cubic scandium(III) oxide, Al–Zr defect pair (Al_Sc–Zr_Sc), charge -1, on the Sc site with 6 O at 2.12 Å and the Sc site with 6 O at 2.08 to 2.16 Å, atom: Al with 6 O at 1.89 to 1.99 Å, part of the defect | r2SCAN | ground-state q_Bader(Al): 2.52 e